Simulation summary

We ran DFT (r2SCAN) on ZnTeO4 (#13) and found that its volume is 11.2 Å³ per atom.